r²SCAN run on polar orthorhombic (Pca21) ZrO2 with Se on 3.12% of the anion sites, unclamped Zr32O62Se2 supercell, homogeneous polarization inversion that interconverts the polar and nonpolar layers (remark: not checked against measurements) finished: energy barrier for polarization reversal = 77.3 meV per formula unit, total energy change on polarization reversal with the dopant configuration frozen = 39.5 meV per formula unit, half the switched polarization along c = 55.0 μC cm⁻²
DD-PBE0 on HSE06 geometries run on N2 O1 Si2 in Cmc21, No. 36, B_Si–O_N complex, charge +1, spin 1/2, about C1 symmetry, nucleus: N with 3 Si at 1.70 to 1.75 Å, 2.72 Å from the atom with the most spin finished: a_iso(¹⁴N) = 5.21 MHz, ¹⁴N anisotropic hyperfine constant b (A∥ = a + 2b) = 2.57 MHz, ¹⁴N NQCC = -2.05 MHz, ∫(ρ↑ − ρ↓) dV over the atom's Voronoi cell = 0.044 electrons
HSE06-D3(BJ)//r2SCAN+rVV10 run on fluorinated monoclinic HfO2(-111), with 18.3 F per nm², reaction Hf(OCH3)4* → Hf vacancy + Hf(OCH3)4(g) at a top Hf atom (originally bonded to 6 F; already out on the surface, 6.3 Å from its lattice site), in a rebuilt form of the surface, 1.31 nm² cell (remark: not checked against measurements; includes a rearrangement of the surface; the surface has many rebuilt forms, and lower ones may exist; the surface is metastable, as it has a lower form) finished: energy change on desorption of the etch product = 3.60 eV
PBEsol on HSE06 geometries run on HfO2 with an interfacial layer of SiO2 on Si0.75Ge0.25(001) strained to match silicon, Si vacancy (charge 0; 1.7 Å into the Si0.75Ge0.25 from the Si0.75Ge0.25/SiO2 interface at the channel's upper face; nearest its centre are O at 1.2 Å, Si at 2.1 Å and Ge at 2.2 Å) in a stack (remark: atoms' shifts narrowly missed their lab check; one small model of the interface; the alloy is an ordered stand-in; atoms move off their sites) finished: defect-induced initial-state O 1s CLS of a single atom at 3.5 Å from the centre of the defect = 0.15 eV, defect-induced initial-state Si 2p CLS of a single atom at 3.6 Å from the centre of the defect = 0.17 eV, defect-induced initial-state Si 2p binding-energy shift for one atom 3.7 Å from the defect center (3rd highest value among 3 site types at that distance) = 0.26 eV, initial-state Si 2p BE shift due to the defect for the atom with the 2nd highest of 3 distinct values 3.7 Å from its center = 0.36 eV, defect-induced Si 2p BE shift without final-state effects (one atom 3.7 Å from the defect center, maximum signed value of the 3 site types there) = 0.42 eV, initial-state Si 2p BE shift due to the defect for the atom with the lower of 2 distinct values 3.9 Å from its center = -0.31 eV
LAK on r2SCAN geometries run on a-InZnO (In:Zn = 1:1), Zn atom (bonded to 4 O; 2.95 Å from the defect) at an O vacancy with one H 3.6 Å away (charge -1; as H on metal; the missing O was bonded to 1 In and 3 Zn; the metals nearest to the vacant site are In at 2.0 Å, Zn at 2.1 Å, In at 2.4 Å, In at 2.6 Å and Zn at 3.1 Å) (remark: such values missed their lab check; a learned potential made the glass; it may ionize in a larger cell; metals trap two of the electrons, and in HSE06 such forms are almost never as stable as charge +1) finished: C_Q(⁶⁷Zn) = -26.1 MHz
RPBE//rev-vdW-DF2 run on loss of one H atom from adsorbed NH3 to the Ru(0001) surface, leaving NH2* and H*, at a C2H5 precoverage of 3.9 per nm², lateral cell area: 1.02 nm² (remark: not checked against measurements) finished: ΔE_rxn (species adsorbed separately) = -0.32 eV
r2SCAN+rVV10 run on perovskite-phase BaZrO3 with 1 bismuth and 1 sodium co-substituted for barium in every 8 formula units, Pm-symmetry configuration, lowest in energy of those found, stress σ = 0 (remark: not checked against measurements) finished: effective number of nearest neighbors around Na = 7.3, maximum sodium offset with respect to its site in the ideal structure = 0.45 angstrom, mean Bi–X distance (X = bonded atom) = 2.348 angstrom, shortest Bi bond length = 2.309 angstrom, effective number of nearest neighbors around Bi = 5, maximum bismuth offset with respect to its site in the ideal structure = 0.71 angstrom
r2SCAN+rVV10//rev-vdW-DF2 run on SiH4 on Si-precovered (11.8 nm⁻²), Si-terminated TaSi2(10-12), lateral cell area: 1.53 nm² (remark: the same calculation in rev-vdW-DF2 missed its lab check on clean surfaces) finished: adsorption energy E_ads (negative = bound) = -0.32 eV